4H-SiC with aluminum doping of 10^18.7 cm⁻³ for a growth temperature of 1600 °C and an anion share of 0.7 | VASP (PBEsol) | log10 of the holes per cm³: 17.99 | log10 of the compensating charge per cm³: 13.03 | supersaturation: -0.888 eV
crystal of SnSe grown at anion share 0.3 and a temperature of 300 °C, with sodium doping of 10^18.35 per cm³ | VASP (PBEsol with hybrid band edges) | log10 of the holes per cm³: 18.35 | acceptor level: 0.00163 eV | log10 of the compensating charge per cm³: 15.09 | supersaturation: -0.127 eV